First-principles data

With HSE06, we obtain for a C-for-O substitution next to an interstitial H atom (C_O–H_i) in alpha-quartz silica (charge 0, spin 1/2, about C1 symmetry, nucleus: O with 2 Si at 1.61 to 1.62 Å, 2.8 Å from the atom with the most spin) a net p spin on the atom (in its PAW sphere) of 0.011 electrons.
Calculations on a Ga atom (neighbours O at 1.82, 1.88, 1.94, 2.00 and 2.01 Å; nearest metal Ga at 2.99 Å; 2.38 Å from the defect) at interstitial H (charge +1; as a hydroxyl; nearest metals Ga at 2.4 Å, Ga at 2.5 Å, In at 2.5 Å, In at 2.6 Å and Ga at 3.1 Å) in amorphous indium-gallium oxide (1:1 In:Ga) with r2SCAN (remark: not checked against measurements; a learned potential made the glass; without the cell's charged background, about 0.2 eV higher per unit of positive charge; with the core hole its sign may differ) yield an initial-state Ga 1s binding-energy shift (relative to its element's mean in the defect-free film) of 0.13 eV and an initial-state Ga 1s binding-energy shift (relative to the same atom without the defect) of 0.33 eV.
With r2SCAN, we obtain for the jump of one solute Cr atom into a neighboring Cu vacancy in Cu in Fm-3m (2.53 Å jump with fractional vector 0, 0.5, 0.5) (remark: not checked against measurements) an energy barrier of 0.58 eV.
Calculations on a W-for-Hf substitution (W_Hf) in monoclinic hafnium oxide in P21/c (charge 0, spin 1, about C1 symmetry, nucleus: Hf with 7 O at 2.05 to 2.24 Å, 3.42 Å from the atom with the most spin) with r2SCAN on HSE06 geometries (remark: hardly checked against measurements for such a metal; the isotropic part lacks core polarization) yield an isotropic ¹⁷⁷Hf hyperfine coupling a of 5.30 MHz and an axial ¹⁷⁷Hf hyperfine coupling b (A∥ = a + 2b) of 0.19 MHz.
With r2SCAN, we obtain for a P-for-Nb substitution (P_Nb) in zeta-niobium pentoxide a distance from the P atom to its nearest neighbour, O (charge +4) of 1.52 Å, a displacement of the P atom from the lattice site (charge +4) of 0.85 Å, a distance from the P atom to its nearest neighbour, O (charge +2) of 1.50 Å, a displacement of the P atom from the lattice site (charge +2) of 0.57 Å, a distance from the P atom to its nearest neighbour, O (charge 0) of 1.52 Å and a displacement of the P atom from the lattice site (charge 0) of 0.43 Å.
Calculations on an O atom (bonded to 3 In; 2.94 Å from the defect) at an O vacancy holding one H (charge +1; as H on metal; the missing O was bonded to 2 In and 2 Zn; nearest metals Zn at 1.7 Å, In at 2.5 Å, In at 2.7 Å, Zn at 2.8 Å and Ga at 3.1 Å) in amorphous oxide with a metal composition of In:Ga:Zn = 5:1:3 with LAK on r2SCAN geometries (remark: such values missed their lab check; a learned potential made the glass; includes a lasting rearrangement of the glass) yield a quadrupole coupling C_Q of ¹⁷O of 3.88 MHz.
With LAK on r2SCAN geometries, we obtain for an O atom (bonded to 2 In, 1 Ga and 1 Zn; 2.27 Å from the defect) at an O vacancy (charge +2; the missing O was bonded to 2 In, 1 Ga and 1 Zn; nearest metals In at 2.0 Å, Zn at 2.1 Å, Ga at 2.3 Å, In at 2.8 Å and In at 2.8 Å) in melt-quenched amorphous InGaZnO4 (quench rate 3 K/ps) (remark: such values missed their lab check; a learned potential made the glass; includes a lasting rearrangement of the glass) a quadrupole coupling C_Q of ¹⁷O of -2.79 MHz.
Calculations on Li3Pd in Fm-3m (r2SCAN structure) with LAK yield a product ρλ of resistivity and mean free path (constant mean free path) of 13.3 ×10⁻¹⁶ Ω m².
With LAK, we obtain for interstitial O in a stack of amorphous ZrO2 between Pt(111) electrodes (0.9 Å from the electrode's outer plane at interface 2, 9.9×10¹³ per cm²) (remark: one site in one model; run without spin; not checked against measurements) a formation energy at the electrode's Fermi level (against O2 molecules) of -1.07 eV.
Calculations on the isolated neutral Sn–Tl diatomic system (ΔE = E_pair − ΣE_atom, lowest electronic state identified) with scalar-relativistic Hartree-Fock (remark: not checked against measurements) yield an interaction energy (0.9 Å apart) of 551.3 eV, an interaction energy (1 Å apart) of 354.6 eV and an interaction energy (1.1 Å apart) of 229.9 eV.
Calculations on the electron-impact fragmentation of RuOBr3 gas into the cation RuOBr2⁺ and the atomic anion Br⁻ with PBE0-D3(BJ)//ωB97X-D3(BJ) (remark: not checked against measurements) yield a thermochemical threshold energy at 0 K of 8.10 eV.
Calculations on the isolated neutral Co–Tl diatomic system (lowest electronic state found, head-on collision, vs. center-of-mass energy) with scalar-relativistic LDA (remark: not checked against measurements) yield a distance of closest approach (at 300 eV) of 0.888 Å, a distance of closest approach (at 1000 eV) of 0.660 Å and a distance of closest approach (at 3000 eV) of 0.4832 Å.
Calculations on a C atom (bonded to H and 2 C; C-C 1.38 to 1.43 Å; one of 4 alike) of intact adsorbed MgCp2 on OH-terminated amorphous Al2O3 (7.2 OH nm⁻²) (areal coverage of 0.90 per square nanometer) with r2SCAN+rVV10 (remark: one small patch, and a learned potential made the glass; the surface is metastable, as it has a lower form; partly dissociated, with a bond stretched by over 18%; a bond of the surface opens) yield a bond length C-H of 1.08 Å and a height above the adsorbate-free surface's top heavy atom of 1.8 Å.
With transition-state theory with Eckart tunneling on PW6B95-D3(BJ)//ωB97X-D3(BJ), we obtain for the gas-phase oxidative addition Ir(EtCp) + NH3 → IrH(EtCp)(NH2) (remark: the same calculation in ωB97M-V missed its lab check on rates; in ωB97M-V at 300 °C it's limited by collisions, so only an upper bound; needs a change of spin, so may be far slower; overstated, as the saddle lies below the reactants; may be far slower at low pressure; strong spin-orbit coupling is left out) a log10 of the rate constant in cm³ molecule⁻¹ s⁻¹ (100 °C, triplet path, high-pressure limit) of -9.3, a log10 of the rate constant in cm³ molecule⁻¹ s⁻¹ (200 °C, triplet path, high-pressure limit) of -9.2, a log10 of the rate constant in cm³ molecule⁻¹ s⁻¹ (300 °C, triplet path, high-pressure limit) of -9.2 and a log10 of the rate constant in cm³ molecule⁻¹ s⁻¹ (400 °C, triplet path, high-pressure limit) of -9.3.
Calculations on one Ga atom on free-standing pristine monolayer 1T-PtS2 with rev-vdW-DF2 on r2SCAN+rVV10 geometries (remark: not checked against measurements) yield a barrier to pass through the sheet from its deepest site of 3.53 eV.
Calculations on the reaction O-H* + HfCp(OMe)3 → O-Hf(C5H5)(OMe)2* + MeOH (HfCp(OMe)3 = (cyclopentadienyl)trimethoxohafnium) on wurtzite CoO(0001) with 5.7 bridging OH per nm² (a model of cobalt's native oxide) (1.40 nm² cell) with optB88-vdW//r2SCAN+rVV10 (remark: r2SCAN+rVV10 missed its lab check on barriers; this method nearly closes the oxide's gap) yield a transition-state energy (relative to the separated reactants) of -1.69 eV.
With rev-vdW-DF2//r2SCAN+rVV10, we obtain for MoCl5 adsorbed on a full inhibitor layer of pinacolborane (bound by HBpin → BC6H12O2* + ½ H2; 2.6 per nm²) on clean Mo(110) surface (A = 1.54 nm² per cell) (remark: not checked against measurements; the adsorbed precursor is ionized, so this holds only at about one per cell) a molecular adsorption energy (negative if bound) of -1.80 eV.
With PBEsol + non-self-consistent spin-orbit coupling on rescaled r2SCAN geometries, we obtain for Mo3Al intermetallic in Pm-3n (remark: not checked against measurements) a bulk ballistic conductance per area at 300 K (along [111]) of 0.494 ×10¹⁵ S/m².
Calculations on interstitial Mg in cubic Y2O3 in Ia-3 with r2SCAN (remark: the spin is unsure; a lower state may be missing; this charge state isn't settled) yield a local moment on the Mg atom (charge 0, in its PAW sphere) of 0.00 μB.
Calculations on the gas-phase reaction MoCl4(NCMe)2 → MoCl4(NCMe) + MeCN (NCMe: acetonitrile) with a collision-limit estimate on ωB97M-V//PBE0-D3(BJ) (remark: not checked against measurements) yield a log10 of an upper bound on the high-pressure rate constant in s⁻¹ (200 °C) of 12.4.
Calculations on a Cr-for-Si substitution (Cr_Si) in beta-silicon nitride (1×10^20 uncharged defects per cm³, each with 2 unpaired electrons, mean over directions) with r2SCAN + T-matrix and Boltzmann transport (remark: this method missed its lab check; leaves out scattering by the defect's spin or reorientation; this method makes the pure crystal's conductivity far too high) yield an added thermal resistivity at 300 K of 4.5 m K/kW.
Calculations on lone iron adatom on suspended monolayer graphene with a subnanometre one-ring pore (six C atoms removed) whose 6 edge atoms are each capped by one hydrogen atom with r2SCAN+rVV10 (remark: this method missed its lab check) yield a binding energy (at its deepest site, against the free atom, positive if bound) of 1.08 eV, an energy relative to bulk Fe (at its deepest site) of 3.80 eV and an energy relative to an adatom on the pristine sheet (at its deepest site) of -0.42 eV.
Calculations on HCOO(a) → CO2(a) + H(a) on the Rh(211) facet with harmonic transition-state theory on optB88-vdW//rev-vdW-DF2 (remark: the same calculation in rev-vdW-DF2 missed its lab check on barriers) yield a log10 of the forward rate constant in s⁻¹ (200 °C) of 1.6, a log10 of the forward rate constant in s⁻¹ (300 °C) of 3.5, a log10 of the forward rate constant in s⁻¹ (400 °C) of 4.9 and a log10 of the backward rate constant in s⁻¹ (300 °C, per site at unit coverages) of 4.3.
With r2SCAN+rVV10//rev-vdW-DF2, we obtain for splitting of chemisorbed SiHI into adsorbed SiH and an iodine adatom on Si-terminated TaSi2(10-12) (remark: the same calculation in rev-vdW-DF2 missed its lab check) an activation barrier from the adsorbed reactant of 0.49 eV.
With r2SCAN-D4//ωB97X-D3(BJ), we obtain for the gas-phase dissociative electron attachment e⁻ + HfCp(NH2) → Hf(NH2) + Cp⁻ (remark: not checked against measurements) a thermochemical threshold energy at 0 K of 2.63 eV.
Calculations on surface decomposition of SiHCl* to SiH* + Cl* on the Si termination of tetragonal-phase WSi2(112) with optB88-vdW//rev-vdW-DF2 (remark: not checked against measurements) yield a reaction energy (each species adsorbed separately) of -0.31 eV.
Calculations on hexagonal barium titanium selenide (at the r2SCAN equilibrium geometry) with HSE06 (remark: without dispersion, so weakly bound layers or chains may lie too far apart; its Fermi surface is small, so slight doping could change this greatly; this method found a gap on its coarse mesh, which may be false) yield a mean Fermi velocity of 3.08 ×10⁵ m/s.
With TASK on r2SCAN geometries, we obtain for Fd-3m Si_(1−x)Sb_x with x = 1.56% (7.7×10²⁰ substitutional Sb atoms per cm³) (periodically doped with neutral impurities, r2SCAN cell parameters from before doping, excluding SOC) (remark: the same calculation in HSE06 missed its lab check) a calculated change in the band gap on doping (between the host-like band edges) of -0.032 eV.
With B2GP-PLYP-D3(BJ)//ωB97X-D3(BJ), we obtain for the gas-phase dissociation SiF3(OtBu) → SiF3 + OtBu (remark: not checked against measurements) a bond dissociation energy at 0 K of 5.52 eV.
With r2SCAN + spin-orbit coupling + Boltzmann transport with a constant mean free path, we obtain for Heusler LuNi2Sn in Fm-3m (r2SCAN structure) (remark: not checked against measurements) a transverse orbital magnetoresistance Δρ/ρ (averaged over three axes, with field times mean free path at 100 T nm) of 1.5 %, a transverse orbital magnetoresistance Δρ/ρ (averaged over three axes, with field times mean free path at 1000 T nm) of 38 %, a longitudinal orbital magnetoresistance Δρ/ρ (averaged over three axes, with field times mean free path at 100 T nm) of 0.78 % and a longitudinal orbital magnetoresistance Δρ/ρ (averaged over three axes, with field times mean free path at 1000 T nm) of 17 %.
With LAK on r2SCAN geometries, we obtain for an In atom (neighbours O at 2.03, 2.12, 2.24 and 2.25 Å; nearest metal Ga at 3.11 Å; 1.9 Å from the defect) at an O vacancy (charge +1; the missing O was bonded to 1 In and 1 Ga; nearest metals Ga at 1.9 Å, In at 1.9 Å, Ga at 2.7 Å, Zn at 3.0 Å and Ga at 3.6 Å) in amorphous oxide with a metal composition of In:Ga:Zn = 1:4:1 (remark: not checked against measurements; a learned potential made the glass; the isotropic part lacks core polarization; this form is never the stable one in HSE06) an isotropic ¹¹⁵In hyperfine coupling of 1572 MHz, a principal ¹¹⁵In hyperfine value (smallest in size) of 1510 MHz, a principal ¹¹⁵In hyperfine value (middle in size) of 1511 MHz and a principal ¹¹⁵In hyperfine value (largest in size) of 1697 MHz.
With LAK on r2SCAN geometries, we obtain for a Ga atom (bonded to 4 O and 1 H; to 5 O without the defect; 1.92 Å from the defect) at an O vacancy holding two H (charge +2; as one H on metal and a hydroxyl; the missing O was bonded to 4 Ga; nearest metals Ga at 1.8 Å, Ga at 2.1 Å, Ga at 2.2 Å, Ga at 2.4 Å and Ga at 3.3 Å) in non-crystalline Ga2O3 (remark: such values missed their lab check; a learned potential made the glass) a quadrupole coupling C_Q of ⁷¹Ga of 15.9 MHz.